First-principles data

Ta [Im-3m], interstitial S | RPBE (remark: not checked against measurements) | site energy of S relative to its most favourable site, E_f − E_f,min 0.00 eV
Pd2Si [P-62m, no. 189], freestanding (11-20) thin film (t = 0.65 nm), [0001] transport at 300 K, asymmetrically terminated film of 10 atomic planes, Pd outermost on top with the next Pd plane 0.44 Å below the cut | PBEsol on rescaled r2SCAN geometries (remark: not checked against measurements) | conductance per unit width in the ballistic limit 4.63 G₀/nm | Sharvin conductance per unit area 0.557 ×10¹⁵ S/m² | (G_bal/A)/(G_bal/A)_bulk 1.17 | conductivity normalised by its bulk value at the same constant τ 0.865